4H-SiC, pair made of the hydrogen interstitial and carbon-site chlorine, on the hexagonal site of C, net spin 0 μB at charge 0 and 1 μB at charge -1 by HISS + one-dimensional multiphonon theory with HSE06 coupling (remark: a lower electronic state was found; the carrier changes its orbital on the way; depends on the cell's size; such values missed their lab check badly, and real capture can be far faster) => direct multiphonon capture cross-section at 300 K (electron capture at charge 0) 5.7e-16 cm²
GaN, pair made of gallium-site lithium and gallium-site boron, net spin 1 μB at charge +1 and 0 μB at charge 0, in a metastable form at charge +1 by DD-r2SCAN + one-dimensional multiphonon theory with HSE06 coupling (remark: the same atoms are lower as another defect; from an extrapolated curve; such values missed their lab check badly, and real capture can be far faster) => direct multiphonon capture cross-section at 300 K (hole capture at charge 0) 2.3e-15 cm²
alpha-Al$_{2}$O$_{3}$ (space group No. 167), aluminum-site cobalt, net spin 0 μB at charge 0 and 1 μB at charge -1, in a metastable form at charge -1 by HISS + one-dimensional multiphonon theory with HSE06 coupling (remark: a lower electronic state was found; other routes probably dominate; such values missed their lab check badly, and real capture can be far faster) => direct multiphonon capture cross-section at 300 K (hole capture at charge -1) 1.7e-24 cm²
Ge, pair made of substitutional nitrogen and substitutional boron, net spin 0 μB at charge 0 and 1 μB at charge -1 by HSE06 + one-dimensional multiphonon theory (remark: the pair isn't bound at some charges; from an extrapolated curve; other routes probably dominate; such values missed their lab check badly, and real capture can be far faster) => direct multiphonon capture cross-section at 300 K (electron capture at charge 0) 2.4e-15 cm², direct multiphonon capture cross-section at 150 K (electron capture at charge 0) 9.7e-16 cm², direct multiphonon capture cross-section at 450 K (electron capture at charge 0) 4.3e-15 cm², direct multiphonon capture coefficient at 300 K (electron capture at charge 0) 6e-08 cm³/s, activation energy of the capture cross-section near 300 K (electron capture at charge 0) 0.04 eV, direct multiphonon capture cross-section at 300 K (hole capture at charge -1) 7.6e-21 cm²